Calculated properties

formula & space group & case & theory & volume [Å^3/atom] \\
\hline
NbPtAl2 & No. 123 & +0.75% axial strain in the [001] direction & SevenNet-l3i5 (machine-learned potential) & 15.7 \\
Ca2BiNbO6 & R-3 & - & PBEsol & 13.9 \\
Ca2Zn3STe4 & No. 160 & - & PBEsol & 30.8 \\
AsSeCl & No. 12 & 2 GPa & optB88-vdW & 23.6 \\